C3FN [P2_1/m] / HSE06+D3 (remark: without LO-TO splitting) / highest optical phonon frequency at Γ 2485 cm^-1
Li3H3As2 [Pm] / DFT-PBEsol (remark: without LO-TO splitting) / highest optical phonon frequency at Γ 2026 cm^-1
SrCaMgGa [F-43m] / HSEsol (remark: without LO-TO splitting) / highest optical phonon frequency at Γ 192 cm^-1
PbGe3Si2N8 [R3m] / PET-OMat-S (machine-learned potential) (remark: without LO-TO splitting) / highest optical phonon frequency at Γ 901 cm^-1